DFT results

We ran DFT-r2SCAN on TiTa2Rh (P4mm) and found that its plasma frequency ω_p is 5.10 eV, its rms Fermi velocity ⟨v_F²⟩^(1/2) is 5.48 ×10⁵ m/s, its resistivity–mean free path product (ρλ) is 11.0 ×10⁻¹⁶ Ω m², its minimum plasma energy ħω_p is 3.59 eV, its highest plasma frequency ω_p in any direction is 5.70 eV and its product of resistivity and electron mean free path along the most favourable axis is 8.88 ×10⁻¹⁶ Ω m².

We ran DFT-r2SCAN on La5Pd5Zn2 (#12) and found that its Zn 3d orbital occupancy per atom is 9.9 and its occupied Zn 3d band centre relative to E_F is -7.51 eV.

We ran r2SCAN+U shifted to the HSE06 gap on perovskite MnVO3 (#62) and found that its long-wavelength refractive index is 2.65, its ε_∞ is 7.02, its n(589 nm) is 2.95, its static electronic birefringence is 0.393, its birefringence at a wavelength of 589 nm is 0.406 and its direct optical absorption onset E_onset at 1 μm⁻¹ is 1.60 eV.

When PdSnSe4 (#10) is calculated with r2SCAN+rVV10, the DOS at E_F with SOC is 0.11 per eV per atom.

We ran r2SCAN+rVV10 on GaGeAsSe (#156) and found that its Pugh's ratio B/G is 1.53, its longitudinal sound velocity v_L is 3.49 km s⁻¹, its transverse elastic wave velocity v_t is 2.06 km s⁻¹, its mean sound velocity v_m is 2.29 km s⁻¹, its T_Debye is 235 K and its minimum lattice thermal conductivity is 0.50 W/(m K).

We ran DFT-r2SCAN on YFe6Si6 (P6/mmm) and found that its V/N is 13.0 A^3/atom.

We ran DFT-r2SCAN on Ti4CoAu (P4/mmm) and found that its theoretical bandgap is 0.00 eV.

When Nb3AlB8 (P6/mmm) is calculated with DFT-r2SCAN, the absorption cross section per unit volume of a small sphere in water from 400 to 700 nm is 15 μm²/μm³ and the absorption cross section per unit volume of a small sphere in water from 700 to 1350 nm is 4.5 μm²/μm³.